{"compound": "Sr2RuNbO6", "space_group": "I4/m", "method": "DFT (PBE)", "net magnetic moment [μB per atom]": 0.10}
{"compound": "RuRhCo2", "space_group": "P2/m", "method": "DFT (PBEsol)", "net magnetic moment [μB per atom]": 1.07}
{"compound": "Co5Ru3", "space_group": "P-6m2", "method": "DFT (PBE)", "net magnetic moment [μB per atom]": 1.01}
{"compound": "L21 TiCo2Sn", "system": "under 3 GPa pressure", "lab value": "TiCo2Sn (L2_1, Fm-3m) at ambient pressure: saturation moment per atom 0.482 μB", "method": "DFT (PBEsol)", "net magnetic moment [μB per atom]": 0.50}